DFT results

| crystal | space group | case | functional | surface energy [J/m2] |
|---|---|---|---|---|
| BePdI4 | No. 72 | (100)-oriented surface | DFT (r2SCAN) | 0.03 |
| Ti8SnO | No. 20 | (041)-oriented surface | DFT-PBEsol | 2.05 |